Relaxed structures from a DFT study of Hf(NH3)Br adsorbed on Hf/N-terminated HfN(100)

They can include metastable forms and reference structures, such as a clean host or a free molecule. Learned potentials proposed many of the starting structures, and made any amorphous part.

A slab (BrH3Hf41N41, net moment 1.1 μB), relaxed in rev-vdW-DF2 with the first 40 atoms held:
86
Lattice="10.1277 0 0 0 10.1277 0 0 0 27.5" pbc="T T F"
N 0.01 0 6
Hf 5.074 0 6
N 3.048 1.013 6
Hf 8.112 1.013 6
Hf 1.023 2.026 6
N 6.087 2.026 6
Hf 4.061 3.038 6
N 9.125 3.038 6
N 2.035 4.051 6
Hf 7.099 4.051 6
Hf 0.01 5.064 6
N 5.074 5.064 6
Hf 3.048 6.077 6
N 8.112 6.077 6
N 1.023 7.089 6
Hf 6.087 7.089 6
N 4.061 8.102 6
Hf 9.125 8.102 6
Hf 2.035 9.115 6
N 7.099 9.115 6
Hf 0.01 0 8.265
N 5.074 0 8.265
Hf 3.048 1.013 8.265
N 8.112 1.013 8.265
N 1.023 2.026 8.265
Hf 6.087 2.026 8.265
N 4.061 3.038 8.265
Hf 9.125 3.038 8.265
Hf 2.035 4.051 8.265
N 7.099 4.051 8.265
N 0.01 5.064 8.265
Hf 5.074 5.064 8.265
N 3.048 6.077 8.265
Hf 8.112 6.077 8.265
Hf 1.023 7.089 8.265
N 6.087 7.089 8.265
Hf 4.061 8.102 8.265
N 9.125 8.102 8.265
N 2.035 9.115 8.265
Hf 7.099 9.115 8.265
Hf 8.114 1.009 10.522
Hf 1.03 2.036 10.518
Hf 4.054 3.062 10.523
Hf 7.081 4.059 10.525
Hf 0.034 5.072 10.518
Hf 6.062 7.085 10.523
Hf 9.137 8.099 10.523
Hf 2.039 9.093 10.52
Hf 5.069 10.117 10.523
N 0.017 0.002 10.556
N 3.049 1.014 10.564
N 6.082 2.024 10.557
N 9.121 3.045 10.558
N 2.038 4.053 10.575
N 5.073 5.067 10.558
Hf 3.052 6.075 10.627
N 8.112 6.077 10.561
N 1.027 7.086 10.571
N 4.057 8.102 10.575
N 7.098 9.108 10.557
Hf 0.003 0.01 12.706
Hf 3.047 1.014 12.707
Hf 6.092 2.018 12.702
Hf 9.115 3.03 12.702
Hf 8.109 6.076 12.703
Hf 7.111 9.124 12.706
N 8.109 1.014 12.85
N 4.072 3.005 12.791
Hf 2.014 4.019 12.818
N 7.13 4.037 12.811
Hf 5.113 5.042 12.811
N 10.094 5.046 12.781
N 3.049 6.077 12.798
Hf 0.978 7.115 12.816
N 6.119 7.104 12.79
Hf 4.08 8.138 12.818
N 9.114 8.107 12.849
N 2.022 9.159 12.784
N 5.076 0.008 12.857
N 1.02 2.019 12.856
Hf 3.004 6.098 14.903
Br 5.288 4.964 15.661
N 2.211 6.461 17.101
H 1.307 5.981 17.192
H 2.029 7.465 17.218
H 2.815 6.154 17.873

A slab (BrH3Hf41N41, net moment 1.1 μB), relaxed in rev-vdW-DF2 with the first 40 atoms held:
86
Lattice="10.1277 0 0 0 10.1277 0 0 0 27.5" pbc="T T F"
N 0.01 0 6
Hf 5.074 0 6
N 3.048 1.013 6
Hf 8.112 1.013 6
Hf 1.023 2.026 6
N 6.087 2.026 6
Hf 4.061 3.038 6
N 9.125 3.038 6
N 2.035 4.051 6
Hf 7.099 4.051 6
Hf 0.01 5.064 6
N 5.074 5.064 6
Hf 3.048 6.077 6
N 8.112 6.077 6
N 1.023 7.089 6
Hf 6.087 7.089 6
N 4.061 8.102 6
Hf 9.125 8.102 6
Hf 2.035 9.115 6
N 7.099 9.115 6
Hf 0.01 0 8.265
N 5.074 0 8.265
Hf 3.048 1.013 8.265
N 8.112 1.013 8.265
N 1.023 2.026 8.265
Hf 6.087 2.026 8.265
N 4.061 3.038 8.265
Hf 9.125 3.038 8.265
Hf 2.035 4.051 8.265
N 7.099 4.051 8.265
N 0.01 5.064 8.265
Hf 5.074 5.064 8.265
N 3.048 6.077 8.265
Hf 8.112 6.077 8.265
Hf 1.023 7.089 8.265
N 6.087 7.089 8.265
Hf 4.061 8.102 8.265
N 9.125 8.102 8.265
N 2.035 9.115 8.265
Hf 7.099 9.115 8.265
Hf 5.077 0.012 10.523
Hf 8.104 1.037 10.518
Hf 1.012 2.033 10.518
Hf 4.083 3.042 10.52
Hf 10.114 5.057 10.523
Hf 3.059 6.071 10.523
Hf 6.091 7.065 10.523
Hf 9.117 8.084 10.525
Hf 2.04 9.117 10.522
N 3.046 1.02 10.556
N 6.09 2.03 10.572
N 9.124 3.041 10.575
N 2.034 4.051 10.564
Hf 7.101 4.055 10.628
N 5.074 5.059 10.575
N 8.109 6.076 10.558
N 1.024 7.084 10.557
N 4.068 8.101 10.557
N 7.099 9.115 10.561
N 0.003 10.124 10.558
Hf 3.039 1.006 12.706
Hf 2.035 4.049 12.707
Hf 1.031 7.096 12.702
Hf 4.052 8.114 12.706
Hf 7.1 9.112 12.703
Hf 0.019 10.118 12.702
N 8.13 0.97 12.781
Hf 6.061 1.982 12.816
N 4.016 3.025 12.784
Hf 9.157 3.017 12.818
N 7.1 4.052 12.798
N 0.044 5.075 12.791
Hf 5.039 5.082 12.819
Hf 8.134 6.115 12.811
N 6.072 7.122 12.79
N 9.139 8.133 12.811
N 5.069 10.116 12.849
N 1.029 2.023 12.856
N 3.04 6.078 12.857
N 2.034 9.112 12.85
Hf 7.076 4.008 14.903
Br 8.21 6.293 15.66
N 6.685 3.231 17.102
H 7.126 2.308 17.198
H 5.673 3.091 17.215
H 7.013 3.825 17.872

A slab (BrH3Hf41N41, net moment 1.1 μB), relaxed in rev-vdW-DF2 with the first 40 atoms held:
86
Lattice="10.1277 0 0 0 10.1277 0 0 0 27.5" pbc="T T F"
N 0.01 0 6
Hf 5.074 0 6
N 3.048 1.013 6
Hf 8.112 1.013 6
Hf 1.023 2.026 6
N 6.087 2.026 6
Hf 4.061 3.038 6
N 9.125 3.038 6
N 2.035 4.051 6
Hf 7.099 4.051 6
Hf 0.01 5.064 6
N 5.074 5.064 6
Hf 3.048 6.077 6
N 8.112 6.077 6
N 1.023 7.089 6
Hf 6.087 7.089 6
N 4.061 8.102 6
Hf 9.125 8.102 6
Hf 2.035 9.115 6
N 7.099 9.115 6
Hf 0.01 0 8.265
N 5.074 0 8.265
Hf 3.048 1.013 8.265
N 8.112 1.013 8.265
N 1.023 2.026 8.265
Hf 6.087 2.026 8.265
N 4.061 3.038 8.265
Hf 9.125 3.038 8.265
Hf 2.035 4.051 8.265
N 7.099 4.051 8.265
N 0.01 5.064 8.265
Hf 5.074 5.064 8.265
N 3.048 6.077 8.265
Hf 8.112 6.077 8.265
Hf 1.023 7.089 8.265
N 6.087 7.089 8.265
Hf 4.061 8.102 8.265
N 9.125 8.102 8.265
N 2.035 9.115 8.265
Hf 7.099 9.115 8.265
Hf 8.119 0.989 10.523
Hf 1.016 2.015 10.518
Hf 4.06 3.043 10.522
Hf 7.105 4.062 10.523
Hf 0.006 5.085 10.52
Hf 3.037 6.08 10.523
Hf 6.111 7.094 10.523
Hf 2.012 9.107 10.518
Hf 5.093 10.12 10.525
N 3.053 1.006 10.558
N 6.092 2.027 10.557
N 9.125 3.037 10.564
N 2.029 4.049 10.556
N 5.075 5.071 10.557
N 8.117 6.077 10.575
N 1.019 7.093 10.572
N 4.061 8.102 10.561
Hf 9.121 8.104 10.628
N 7.1 9.112 10.558
N 0.008 10.126 10.575
Hf 3.059 1.022 12.702
Hf 6.081 2.034 12.702
Hf 9.127 3.037 12.707
Hf 2.043 4.041 12.706
Hf 5.062 5.055 12.706
Hf 4.064 8.103 12.703
Hf 0.032 0.032 12.818
N 5.043 0.014 12.811
N 8.101 1.046 12.791
N 4.064 3.037 12.85
N 0.023 5.019 12.784
Hf 8.094 6.041 12.819
N 3.06 6.072 12.849
Hf 1.067 7.064 12.816
N 6.055 7.075 12.79
N 9.124 8.102 12.798
N 2.079 9.133 12.781
Hf 7.061 9.137 12.811
N 1.026 2.032 12.856
N 7.098 4.043 12.857
Hf 9.169 8.079 14.903
Br 6.884 9.213 15.661
N 9.948 7.688 17.101
H 10.052 6.673 17.224
H 0.759 8.096 17.186
H 9.372 8.046 17.871
